Simulation summary

Crystal, Functional, Minimum adsorbate–surface N–Cu distance [Å], Carbon–carbon bond length in the adsorbate [Å], Longest C-N bond length in the adsorbate [Å]
CH3CHNCH3 on Cu(111), rev-vdW-DF2, 2.09, 1.48, 1.47